cesium calcium cadmium selenide (Cs4CaCdSe4) (I222), start: r²SCAN by G₀W₀@r2SCAN → minimum direct G0W0 band gap (r2SCAN starting point) 4.09 eV, r2SCAN-based G0W0 direct–fundamental gap difference 0.20 eV